Within r²SCAN, O_i near the SiO2/4H-SiC interface, polar (0001) and (000-1) faces (interface 1, SiO2 against the Si face ((0001)) of 4H-SiC, 0.3 Å into the 4H-SiC, bonded to 1 C and 1 Si when charged 0, to 2 Si when charged -2) (remark: one site in one model; shallow levels aren't counted; the defect moves or rebonds away from this site; its depth differs with its charge) is found to have a favoured charge state with the Fermi energy at the 4H-SiC VBM of 0.00 e and a stable charge state at the CBM of 4H-SiC of -2 e.